First-principles data

rev-vdW-DF2 run on matlockite-type BaFCl (100) (P4/nmm), film 6.6 angstroms in thickness finished: IP = 6.14 eV
HSE06@PBE run on AlN, sheet finished: IP = 6.23 eV
DFT (PBE) run on hexagonal Ti₂NCl (112̄0) (P6̄m2), film 9.0 angstroms in thickness finished: average nearest-neighbour interatomic distance = 2.172 angstrom, geometric slab thickness excluding atomic radii = 8.856 angstrom, minimum nearest-neighbour distance = 1.971 angstrom
DFT (PBE) run on Ga2AlNP2, (010) film, about 7 Å thick (on the ordered crystal's own axes), with Sb for the outermost P finished: electron affinity χ = 3.62 eV
DFT (PBE) run on rock-salt YN (Fm-3m), (001) surface, 7.3 Å film (remark: doubtful: it includes the strain energy of another functional's geometry) finished: surface energy γ = 0.97 J/m^2
r2SCAN meta-GGA run on rhombohedral ordered In₀.₅Al₀.₅N (112̄0) (R3m), film 8.3 angstroms in thickness finished: IP = 5.23 eV
BLYP run on tetragonal Ta₂NaKO₆ (P4/mmm) finished: calculated largest eigenvalue gap in the neighborhood of the Fermi level = 2.171 eV, calculated electronic gap between occupied and empty levels = 2.171 eV
DFT-LDA run on hexagonal close-packed Al, substitutional Mn (Mn_Al), 1 out of 48 (remark: doubtful: it includes the strain energy of another functional's geometry) finished: substitution energy E_sub = 0.05 eV